According to r2SCAN, Nd6Pd13Zn4 in Im-3m has an intraband plasma frequency of 2.99 eV, a r.m.s. Fermi speed of 4.56 ×10⁵ m/s and a ρλ of 25.7 ×10⁻¹⁶ Ω m².
According to r2SCAN, orthorhombic Mg8Ga3Sn2 in Cmmm has an intraband plasma frequency of 3.07 eV, a r.m.s. Fermi speed of 5.75 ×10⁵ m/s, a ρλ of 31.9 ×10⁻¹⁶ Ω m², a smallest principal plasma frequency of 2.48 eV, a maximum plasma energy ħω_p of 3.50 eV and an electrical resistivity times electron mean free path (ρ·λ) for transport along the best axis of 25.5 ×10⁻¹⁶ Ω m².
At the r2SCAN level, orthorhombic Y4Ni3Al in Pmm2 shows an intraband plasma frequency of 2.82 eV, a r.m.s. Fermi speed of 3.26 ×10⁵ m/s, a ρλ of 21.8 ×10⁻¹⁶ Ω m², a smallest principal plasma frequency of 1.54 eV, a maximum plasma energy ħω_p of 3.61 eV and an electrical resistivity times electron mean free path (ρ·λ) for transport along the best axis of 13.3 ×10⁻¹⁶ Ω m².
According to r²SCAN+rVV10, tetragonal La8ZnBi5 in I-4 has an intraband plasma frequency of 1.46 eV, a r.m.s. Fermi speed of 1.64 ×10⁵ m/s, a ρλ of 40.6 ×10⁻¹⁶ Ω m², a smallest principal plasma frequency of 1.16 eV, a maximum plasma energy ħω_p of 1.59 eV and an electrical resistivity times electron mean free path (ρ·λ) for transport along the best axis of 35.0 ×10⁻¹⁶ Ω m².